Calculated properties

| formula | symmetry | case | method | result | experiment |
|---|---|---|---|---|---|
| WMoSe4 | P-6m2 | - | rev-vdW-DF2 | density 7.90 g/cm³; energy above competing phases 9 meV/atom | - |
| CsRh5S8 | C2/m | no spin | DFT-r2SCAN | density 5.62 g/cm³; cohesive energy 4.36 eV/atom | - |
| tetragonal Mo2B | I4/mcm | - | DFT-r2SCAN | density 9.24 g/cm³; energy above competing phases 24 meV/atom; cohesive energy 6.14 eV/atom; states at Fermi level 0.66 per eV per atom | density = 9.2 g/cm³ (tetragonal, 298 K) |
| LiBe2AlS4 | Pna21 | - | DFT-r2SCAN | density 2.22 g/cm³; energy above competing phases 39 meV/atom; cohesive energy 4.38 eV/atom | - |
| Na4Li8Sn3Sb | R3m | - | DFT-r2SCAN | density 3.13 g/cm³; energy above competing phases 31 meV/atom; cohesive energy 2.25 eV/atom; states at Fermi level 0.15 per eV per atom | - |
| Y2NiB3 | Pmmm | - | DFT-r2SCAN | density 5.55 g/cm³; cohesive energy 5.74 eV/atom; states at Fermi level 0.458 per eV per atom | - |
| CsIn2SbAs | R-3m | - | r²SCAN+rVV10 | density 5.31 g/cm³; energy above competing phases 75 meV/atom; cohesive energy 2.78 eV/atom; states at Fermi level 0.28 per eV per atom | - |
| SrFe2O4 | P21 | - | r²SCAN+U | density 4.20 g/cm³; energy above competing phases 8 meV/atom | - |
| Fe2IrAg4Au5 | P4/mmm | - | DFT-r2SCAN | density 14.59 g/cm³; energy above competing phases 35 meV/atom; cohesive energy 3.82 eV/atom; states at Fermi level 0.36 per eV per atom | - |
| NiAs-type VTe | - | - | DFT-r2SCAN | density 6.46 g/cm³; energy above competing phases -62 meV/atom; cohesive energy 4.11 eV/atom | - |
| TiNb2 | Fd-3m | - | DFT-r2SCAN | density 6.90 g/cm³; energy above competing phases 222 meV/atom; cohesive energy 5.60 eV/atom; states at Fermi level 1.33 per eV per atom | - |
| Na8CaPdSc4O12 | P-1 | - | r²SCAN+rVV10 | density 3.62 g/cm³; energy above competing phases 22 meV/atom; cohesive energy 5.15 eV/atom | - |
| TiTaB2 | I41md | - | DFT-r2SCAN | density 9.57 g/cm³; energy above competing phases 24 meV/atom; cohesive energy 7.15 eV/atom; states at Fermi level 0.34 per eV per atom | - |
| Dy3GaSn4 | P-6 | - | DFT-r2SCAN | density 8.42 g/cm³; energy above competing phases 50 meV/atom; states at Fermi level 0.25 per eV per atom | - |
| Sc3Ir4In | Im-3m | - | DFT-r2SCAN | density 12.81 g/cm³; energy above competing phases 3 meV/atom; cohesive energy 6.30 eV/atom; states at Fermi level 0.11 per eV per atom | - |
| NaCaPbInSe4 | Imma | - | DFT-r2SCAN | density 5.67 g/cm³; energy above competing phases 62 meV/atom; cohesive energy 3.50 eV/atom | - |